PET-OMat-S (machine-learned potential) gives LiNbO3-type manganese metastannate a lowest ω_opt(Γ) (< 0 if imaginary) of 138.9 cm⁻¹. MACE-MPA-0 (machine-learned potential) gives tetragonal AlC2MgNi6 in P4/mmm a lowest ω_opt(Γ) (< 0 if imaginary) of 37.78 cm⁻¹. PBEsol predicts that tetragonal ordered LiCl0.8Br0.2 in I4/mmm (at 16 GPa) has a lowest ω_opt(Γ) (< 0 if imaginary) of 78.30 cm⁻¹. SevenNet-l3i5 (machine-learned potential) gives orthorhombic AuIn8Sb in C222 a lowest ω_opt(Γ) (< 0 if imaginary) of 22.18 cm⁻¹.